Computed values

pristine (001) facet of C54-type TiSi₂, surface Ti atom (bonded to 8 Si, and to Xe of the adsorbate; 0.1 Å below the adsorbate-free surface's top heavy atom) beside reacted XeF2 (split into Xe (on Ti) and 2 × F (on Ti)), at a coverage of 0.64/nm² by PBEsol ΔSCF on r2SCAN+rVV10 geometries (remark: its lab check passed, but had no case like this; the thin slab distorts; the surface is metastable, as it has a lower form; its calibration, in a metal, may not carry over; other products may be lower) => EB(Ti 2p3/2) (EF = 0, calibrated to one experimental line) 453.68 eV
gas-phase dissociative ionization e⁻ + AlH2(OSiMe3) → AlH2⁺ + OSiMe3 + 2 e⁻ by r2SCAN-D4//ωB97X-D3(BJ) (remark: not checked against measurements) => thermochemical reaction threshold ΔE(0 K) 12.79 eV
a Si dangling bond (backed by three Si) near the interface of HfSiO4 on Si(001), 0.7 Å into the Si from interface 1, the upper (001) face of Si against HfSiO4 by HISS (remark: one site in one model; the same calculation in HSE06 failed its lab check) => ε(+1/0) − E_VBM, Si 0.24 eV, ε(0/-1) − E_VBM, Si 1.30 eV
zirconium carbosulfide MAX phase (P6₃/mmc), DFT-r2SCAN optimised crystal structure by LAK => vF (Fermi-surface average) 6.44 ×10⁵ m/s
the gas-phase reaction MoI4 + NH3 → MoI3(NH2) + HI by transition-state theory on ωB97M-V//PBE0-D3(BJ) (remark: not checked against measurements; the barrier from the reactants' complex may be much higher) => log10(k′/s⁻¹), with k′ the pseudo-first-order rate constant at 100 Pa co-reactant and 200 °C -4.9, log10(k′/s⁻¹), with k′ the pseudo-first-order rate constant at 100 Pa co-reactant and 300 °C -3.4, log10(k′/s⁻¹), with k′ the pseudo-first-order rate constant at 100 Pa co-reactant and 400 °C -2.4
reaction CH2CH* → CH2C* + H* on Si-terminated ZrSi2(021) (axes c < a < b) by harmonic transition-state theory on RPBE//rev-vdW-DF2 => log10 of the rate constant of the forward reaction in s⁻¹ at 200 °C 3.4, log10 of the rate constant of the forward reaction in s⁻¹ at 300 °C 5.1, log10 of the rate constant of the forward reaction in s⁻¹ at 400 °C 6.3, base-10 logarithm of the per-site reverse rate constant in s⁻¹ at 300 °C and unit coverages 7.8
a-SiO₂ slab with 4.1 surface OH per nm², butylsilane adsorbed, 1.45 nm² surface unit cell by r2SCAN+rVV10 (remark: not checked against measurements; one patch of a glass that a learned potential made; the slab has a lower form) => molecular ΔE_ads (negative for binding) -0.71 eV
threefold-coordinated Si atom bonded to two N and one O, close to the Si₄O₅N₂/Si(001) interface, 4.1 Å into the amorphous Si4O5N2 from interface 1, total charge 0, reaction: Si• + HCl → Si-Cl + H by HSE06 (remark: one path at one site in one model; the released atom ends up bonded, not free; not checked against measurements) => Ea (forward) 0.04 eV